Simulation summary

OsSbSe in P21/c
functional: r2SCAN meta-GGA
average volume per atom: 20.2 Å³/atom

BaZr₄S₈ in R3̄m
functional: r2SCAN meta-GGA
ρ: 3.57 g/cm3
decomposition energy ΔE_d (compound minus competing phases): -4 meV per atom
E_coh: 5.69 eV/atom
density of states at the Fermi level: 0.38 per eV per atom

Ba₄PdO₆ in R3̄c
functional: r2SCAN meta-GGA
ΔE_f: -2.32 eV/atom

Mg₂CdZn₂Te₅ in I4̄m2
functional: r2SCAN+rVV10
ρ: 4.91 g/cm3
decomposition energy ΔE_d (compound minus competing phases): 15 meV per atom
E_coh: 2.80 eV/atom

chalcopyrite AIS in I4̄2d
functional: r2SCANh
high-frequency dielectric constant: 5.97
lowest zone-center optical phonon frequency: 34 cm-1
highest optical phonon frequency for q → 0 including the nonanalytic term: 352 cm-1

Mg₂ZrIn₃ in P4/mmm, spin-orbit: if heavy
functional: linear response in r2SCAN
electron-phonon mass enhancement parameter λ: 0.642

Cs₂ZrW₃O₁₂ in C2
functional: r2SCAN+rVV10
ΔE_f: -2.67 eV/atom

Ni₂MnIn in Fm3̄m
functional: Meep, on r2SCAN
dense L/S contrast of the mask: 96.3 %
reticle-induced offset in best focus between two pitches: 6.4 nm